Simulation summary

r²SCAN run on ZnRh2Y2 (0 1 1) (space group Immm, no. 71) finished: work function = 3.36 eV
r²SCAN run on WYB4 (1 1 2) (space group Immm, no. 71) finished: work function = 3.45 eV
r²SCAN run on Cr2V2C3 (0 0 1) (space group C2/m, no. 12) finished: work function = 4.19 eV
r²SCAN run on AlB2-type BaGa2 (space group P6/mmm), (11-22) surface finished: work function = 2.96 eV
GGA-PBEsol run on Ni6HfSi4 (01-12) (space group R-3m, no. 166), spin polarisation off finished: work function = 4.45 eV
r²SCAN run on WTa4GeB2 (0 0 1) (space group I4/mcm, no. 140) finished: work function = 4.50 eV
r²SCAN run on Cu8Sn (space group I4/mmm), (301) surface finished: work function = 4.77 eV
r²SCAN run on Sc6Pt5Ag (space group Immm), (015) surface finished: work function = 3.34 eV
RPBE run on Pd13S2 (0 1 0) (space group P-1, no. 2) finished: work function = 4.80 eV
r²SCAN run on L12 AgPt3 (2 2 1) finished: work function = 5.13 eV
r²SCAN run on GaTi4N2 (0001) (space group P63/mmc, no. 194) finished: work function = 4.76 eV
r²SCAN run on Co4Fe (1 0 0) (space group I4/m, no. 87) finished: work function = 4.31 eV
LDA run on Pt3CoSi8 (1 1 1) (space group Pm-3m, no. 221), spin polarisation off finished: work function = 4.75 eV
r²SCAN run on Ta2Se2S (1 0 -1) (space group P21/m, no. 11) finished: work function = 4.53 eV
r²SCAN run on NbIr2 (space group I41/amd), (112) surface finished: work function = 4.41 eV
GGA-PBEsol run on Zr8CO3 (2 0 -3) (space group C2/m, no. 12) finished: work function = 3.67 eV
GGA-PBEsol run on half-Heusler BiCuMg (1 0 0) finished: work function = 4.09 eV
r²SCAN run on Zr2Ti3Si4 (space group P21/c), (11-3) surface finished: work function = 3.83 eV
r²SCAN run on Ni3Pt4Al (space group I4/mmm), (103) surface finished: work function = 4.64 eV
r²SCAN run on Al2CoMn2B2 (1 0 1) (space group Cmmm, no. 65) finished: work function = 4.78 eV
r2SCAN+D4 run on Sb3Te4 (0001) (space group R-3m, no. 166) finished: work function = 4.33 eV
r2SCAN+rVV10 run on MoTe (31-40) (space group P63/m, no. 176) finished: work function = 5.12 eV
r²SCAN run on Ti3P-type Nb3Si (1 1 0) (space group P42/n, no. 86) finished: work function = 3.66 eV
r²SCAN run on Mg5Sc (0 1 0) (space group Cmmm, no. 65) finished: work function = 3.47 eV